Calculated properties

Q: What does r²SCAN+D3(BJ)-ATM give for a two-dimensional structure of CdSn$_{2}$I$_{6}$ (C2/m) (2-layer slab)?
A: The electron affinity is 3.75 eV.

Q: What does DFT (r2SCAN) give for the (100) facet of ordered In$_{0.5}$Ga$_{0.5}$As (P-4m2) (slab thickness = 14.5 Å)?
A: The electron affinity is 4.14 eV.

Task: estimate the DFT (r2SCAN) result for the (10-10) surface of CsVMo2O8 (P-3m1) (9.8 Å film).
Answer: electron affinity 3.77 eV

Q: What does DFT-PBEsol give for the (010) facet of Ge$_{2}$Si$_{5}$C (Cm) (slab thickness = 5.5 Å) (remark: doubtful: the cells may differ in a second way, such as a distortion that only some of them made, so their differences needn't come from the stated change)?
A: The electron affinity is 4.68 eV.

Task: estimate the DFT (r2SCAN) result for the (010) surface of SnO (P212121) (5.4 Å film).
Answer: electron affinity 3.28 eV
In the lab, SnO (P4/nmm) shows an electron affinity of 3.8 eV (printed film about 4 nm thick, UPS).

Task: estimate the DFT (r2SCAN) result for the (11-20) facet of MgCuP (P6$_{3}$mc) (slab thickness = 7.9 Å).
Answer: electron affinity 2.95 eV

Q: What does DFT-PBEsol give for the (010) facet of ordered InAs$_{0.4}$Sb$_{0.6}$ (Cm) (slab thickness = 6.7 Å)?
A: The electron affinity is 4.51 eV.

Q: What does DFT (r2SCAN) give for the (110) surface of Ba2CaSeO6 (Fm-3m) (8.7 Å film)?
A: The electron affinity is 2.95 eV.

Task: estimate the r²SCAN+D3(BJ) result for a two-dimensional structure of TiMoS$_{4}$ (Cm) (1-layer).
Answer: electron affinity 6.15 eV

Task: estimate the TPSS result for the (001) facet of IrPTe (P2$_{1}$3) (slab thickness = 15.1 Å).
Answer: electron affinity 4.52 eV

Q: What does HSE06+D3 give for a two-dimensional structure of Ag$_{2}$HfCl$_{6}$ (P-31m) (2-layer slab)?
A: The electron affinity is 3.83 eV.

Task: estimate the HISS result for the V$_\text{Br}^{0}$ defect (next to 3 Ge) in a sheet of PbGe$_{2}$Br$_{6}$ (27-atom simulation cell).
Answer: electron affinity 4.42 eV

Task: estimate the BEEF-vdW result for the (110) facet of BaScAuTe$_{3}$ (Cmcm) (slab thickness = 8.3 Å).
Answer: electron affinity 3.57 eV

Task: estimate the DFT (r2SCAN) result for a (010)-oriented film of SrYAuSe$_{3}$ (thickness ≈ 8 Å, indices referred to the ordered cell).
Answer: electron affinity 3.61 eV

Task: estimate the r²SCAN+D3(BJ)-ATM result for the (010) facet of Rb$_{2}$PdO$_{2}$ (Immm) (slab thickness = 12.3 Å).
Answer: electron affinity 1.35 eV

Q: What does DFT (LDA) give for a sheet of LuOBr (R-3m) (2 layers)?
A: The electron affinity is 3.69 eV.

Task: estimate the hybrid DFT (HSE06) result for the (001) facet of perovskite-type CdGeO$_{3}$ (slab thickness = 10.5 Å).
Answer: electron affinity 4.85 eV

Task: estimate the hybrid DFT (HSE06) result for the (0001) surface of YF3 (P-3c1) (10.4 Å film).
Answer: electron affinity 1.09 eV

Q: What does DFT (LDA) give for the (010) facet of MgCdSeTe (Cc) (slab thickness = 4.4 Å)?
A: The electron affinity is 3.54 eV.

Q: What does DFT (r2SCAN) give for the (10-10) facet of CaAgBi (P6$_{3}$mc) (slab thickness = 4.2 Å)?
A: The electron affinity is 3.51 eV.

Task: estimate the r²SCAN+rVV10 result for the (100) facet of Bi$_{2}$Se$_{3}$ (P2$_{1}$/m) (slab thickness = 21.7 Å).
Answer: electron affinity 4.51 eV

Q: What does HLE17 give for the (100) facet of TlF$_{3}$ (Pnma) (slab thickness = 8.8 Å)?
A: The electron affinity is 8.65 eV.

Q: What does TASK give for the (100) facet of LaBS$_{3}$ (P2$_{1}$/m) (slab thickness = 20.1 Å)?
A: The electron affinity is 3.27 eV.

Q: What does DFT (r2SCAN) give for the (11-20) facet of KIrS$_{2}$ (P-3m1) (slab thickness = 3.7 Å)?
A: The electron affinity is 2.81 eV.